HSE06//r2SCAN+rVV10 run on rearranged form of amorphous InGaZnO4 with OH, after replacing 5.2 OH per nm² by F, removal of one surface atom as ZnF2(g), 1.16 nm² cell (remark: not checked against measurements; an upper bound; one patch of a glass that a learned potential made) finished: removal energy (at the easiest site found, with any ligands taken from the surface) = 4.11 eV
r2SCAN+rVV10 run on a-Al2O3 (7.2 OH/nm²), reaction O-H* + MoOCl4 → O-MoOCl3* + HCl at a full inhibitor layer of (dimethylamino)trimethylsilane (bound by SiMe3(NMe2) + H* → SiC3H9* + C2H7N; 2.7 per nm²), less one molecule per cell,, 1.11 nm² cell (remark: not checked against measurements; one patch of a glass that a learned potential made; the slab has a lower form) finished: transition-state energy (relative to the separated reactants) = -0.72 eV, activation barrier (from the adsorbed state) = 0.12 eV, shift of the transition-state energy by the inhibitor (inhibited less uninhibited surface, each at its best site) = 0.55 eV, reaction energy (from the separated reactants to the adsorbed products) = -1.40 eV, reaction energy (from the separated reactants to the separated products) = -1.16 eV
r2SCAN+SOC run on Mo2SbS2 (P2_1/m, No. 11), r2SCAN structure, axes b < a < c finished: mean Fermi velocity = 4.07 ×10⁵ m/s
r2SCAN+rVV10 run on dried amorphous SiO2 surface exposing strained Si sites (free OH density 1.4 nm⁻²), reaction PCl3 → PCl2* + Cl* (opening one of the surface's Si-O bonds), 1.45 nm² cell (remark: one patch of a glass that a learned potential made; the slab has a lower form) finished: P-O distance at the transition state (a bond that the reaction forms) = 2.04 Å, Cl-Si distance at the transition state (a bond that the reaction forms) = 3.53 Å, P-Cl distance at the transition state (a bond that the reaction breaks) = 2.09 Å, O-Si distance at the transition state (a bond that the reaction breaks) = 2.13 Å, lower bound on the transition state's imaginary frequency = 180 cm-1, zero-point correction to the transition-state energy (relative to the separated reactants) = 0.02 eV
LAK on r2SCAN geometries run on a-In-Ga-O (cation ratio In:Ga = 1:1), O atom (bonded to 1 In and 2 Ga; 3.34 Å from the defect) at an O vacancy holding two H (charge +2; as one H on metal and a hydroxyl; the missing O was bonded to 2 In and 1 Ga; nearest metals Ga at 1.9 Å, In at 2.3 Å, In at 2.3 Å, Ga at 3.6 Å and In at 3.7 Å) (remark: such values missed their lab check; a learned potential made the glass) finished: quadrupole coupling C_Q of ¹⁷O = 4.86 MHz
DD-r2SCAN run on AlN, pair made of O substituting for N and the Al vacancy, in its lowest form at each charge (remark: not checked against measurements) finished: relaxation volume (charge -1, Fermi level at the valence band top) = 2.7 Å³, relaxation volume (charge -1, Fermi level at the conduction band bottom) = -4.3 Å³, slope of the formation energy with tensile biaxial strain in the (001) plane (charge -1, Fermi level at the valence band top) = -179 meV/%, slope of the formation energy with tensile strain under uniaxial stress along [100] (charge -1, Fermi level at the valence band top, minimum over orientations) = -82 meV/%, slope of the formation energy with tensile strain under uniaxial stress along [100] (charge -1, Fermi level at the valence band top, maximum over orientations) = -36 meV/%
DFT-r2SCAN run on zinc-blende SiGe (F-43m), interstitial F, an ordered alloy, charge -1 (remark: such values missed their lab check; one k-point can split like atoms by about 0.3 eV) finished: initial-state Ge 2p binding-energy shift from the perfect crystal (mean over 3 atoms 2.7 Å from the defect's centre) = -0.52 eV, initial-state Ge 2p binding-energy shift from the perfect crystal (mean over 3 atoms 2.9 Å from the defect's centre) = -0.29 eV, initial-state Ge 2p binding-energy shift from the perfect crystal (one atom 4.4 Å from the defect's centre) = -0.52 eV, initial-state Ge 2p binding-energy shift from the perfect crystal (mean over 3 atoms 4.9 Å from the defect's centre) = -0.33 eV
PBE0-D3(BJ)//ωB97X-D3(BJ) run on gaseous ZrH, name: zirconium monohydride (remark: the doublet is spin-contaminated, so the true gap may differ much; a ground state's spin is unsure) finished: electronic energy of the doublet relative to the quartet = 0.23 eV
optB86b-vdW run on a bilayer of α-In2Se3-type In2S3 (fourfold side down) sliding from AbBcA BaAcB to AbBcA CbBaC stacking, sites lettered from the bottom, anions in capitals (remark: not checked against measurements; rough, as the gap is nearly or fully closed; a layer's own planes slip at some shifts, so it may keep its form only by symmetry; sensitive to the choice of valence shells) finished: interlayer binding energy (in AbBcA BaAcB stacking) = 19.62 meV/Å², peak interlayer shear stress (out of AbBcA BaAcB stacking) = 354 MPa
DFT-PBEsol run on (001) facet of monoclinic HfO2 hydroxylated to 7.6 bridging OH sites per nm², band of the antisymmetric Hf-O stretch of O bonded to three Hf (mixed with the bend of OH bonded to three Hf; skeletal bend at Hf bonded to six O; the highest in wavenumber of 3 such; one mode per cell) at the reacting site after the step O-H* + HfCl4 → O-HfCl3* + HCl, 1.1 nm² cell (remark: not checked against measurements; the product may have lower forms) finished: infrared intensity (per cell, field normal to the surface) = 78 km/mol
rev-vdW-DF2 run on CH2CCCCH2 on the Sc/Si-terminated ScSi(010) surface (c < a < b setting) (remark: this method missed its lab check) finished: adsorption energy (negative if bound) = -3.39 eV, formation energy (against CH4(g) and H2(g)) = 5.76 eV
optB88-vdW//rev-vdW-DF2 run on MoO(NH3)(OH) adsorbed on Mo/N-terminated β-Mo2N(001) (remark: the same calculation in rev-vdW-DF2 missed its lab check) finished: formation energy (against Mo(s), NH3(g), H2O(g) and H2(g)) = -3.25 eV
DFT-r2SCAN run on diamond (space group Fd-3m) doped with 1.56 at.% substitutional boron on carbon sites (2.8×10²¹ atoms/cm³), periodic array of neutral dopants, at the undoped r2SCAN lattice, no spin-orbit coupling (remark: not checked against measurements) finished: shift of the valence band edge on doping (aligned at the host's cores) = 0.249 eV, spectral weight kept by the valence band edge = 95 %, share of the valence band edge on B = 4.0 %, shift of the conduction band edge on doping (aligned at the host's cores) = 0.127 eV, spectral weight kept by the conduction band edge = 98 %, share of the conduction band edge on B = 0.8 %
ωB97X-D3(BJ) run on gaseous CClBr2I⁻, doublet, anion of: dibromochloroiodomethane finished: Hirshfeld charge on the C atom = -0.12 e, Hirshfeld charge on the Cl atom = -0.10 e, Hirshfeld charge on each Br atom = -0.12 e, Hirshfeld charge on the I atom = -0.53 e, Hirshfeld spin population on the C atom = 0.39, Hirshfeld spin population on the Cl atom = 0.06
PBE0-D3(BJ)//ωB97X-D3(BJ) run on gaseous ZnEt2(OH2), name: aquadiethylzinc (remark: not checked against measurements) finished: vertical ionization energy = 7.99 eV, adiabatic ionization energy = 7.33 eV
DFT-r2SCAN run on amorphous phase of In-Ga-Zn-O with 3:1:2 cation stoichiometry, In atom (bonded to 5 O and 1 H; to 6 O without the defect; 2.08 Å from the defect) at an O vacancy holding one H (charge -1; as H on metal; the missing O was bonded to 3 In and 1 Zn; nearest metals In at 1.7 Å, In at 2.1 Å, In at 2.5 Å, In at 2.7 Å and Zn at 3.7 Å) (remark: not checked against measurements; a learned potential made the glass; it may ionize in a larger cell; metals trap two of the electrons, and in HSE06 such forms are almost never as stable as charge +1; without the cell's charged background, about 0.2 eV higher per unit of positive charge; with the core hole its sign may differ) finished: initial-state In 1s binding-energy shift (relative to its element's mean in the defect-free film) = -0.13 eV, initial-state In 1s binding-energy shift (relative to the same atom without the defect) = 0.25 eV